Within r²SCAN, La$_{2}$Pd$_{9}$Bi intermetallic (P4/mmm, No. 123) is found to have a closest Pd–Bi contact distance of 2.88 angstrom, a closest Pd–Pd contact distance of 2.88 angstrom and a closest La–Pd contact distance of 2.96 angstrom.
NiPd3Ga4 (R3) was studied in r²SCAN, where its ε$_{1}$ at 633 nm equals 2.4 and its imaginary permittivity ε″ at 633 nm equals 31.